First-principles data

beta-silicon nitride (space group P6_3/m), defect pair of a carbon substitutional on nitrogen and a hydrogen interstitial defect (C_{N}–H_{i}), charge -1, spin 1/2, on the N site with 3 Si at a mean 1.74 Å, about Cs symmetry, nucleus: N with 3 Si at 1.71 to 1.74 Å, 1.74 Å from the atom with the most spin, mean of 2 alike, the lower in isotropic coupling's size of 2 such by DD-PBE0 on HSE06 geometries (remark: this charge is never the stable one) → a_iso(¹⁴N) 13.6 MHz, b(¹⁴N) in A∥ = a + 2b 1.13 MHz, quadrupolar coupling constant CQ for nitrogen-14 -2.36 MHz, net spin within the atom's Voronoi cell 0.042 electrons